Computed values

HgSbSe [R-3m] | r2SCAN+rVV10 | formation energy 0.0 eV atom⁻¹
ZrSnS₄ [P2₁/m] | r2SCAN+rVV10 | density ρ 3.73 g/cm3 | E_hull (compound itself excluded from the hull) 70 meV atom⁻¹ | energy of cohesion 4.71 eV atom⁻¹
La2YGaO6 [Cmc21] | r²SCAN | density ρ 5.91 g/cm3 | energy of cohesion 6.55 eV atom⁻¹
MgCr3Te6 [P-31m] | r²SCAN | highest magnetic moment on any atom 3.44 Bohr magnetons | net magnetization 0.37 T | magnitude of the spin polarization at the Fermi level 80 % | energy of the lowest non-ferromagnetic order relative to the ferromagnetic state 60 meV per magnetic atom